1. Ir (space group Fm-3m), cleavage along a (111) plane decorated with F interstitials, 3.91 F atoms/nm² (1 per 4 primitive surface cells), charge-neutral supercell, cleaved between atomic layers 2.22 Å apart: r²SCAN+rVV10 on r²SCAN geometries (remark: not checked against measurements; r2SCAN probably overstates the clean faces' magnetism) change in relaxed work of separation per F atom (bulk-to-surface segregation energy, negative if embrittling) -6.96 eV, relative change in relaxed cleavage energy compared with the pristine crystal -73.9 %, relaxed work of separation W_sep (both surfaces combined) 1.541 J/m2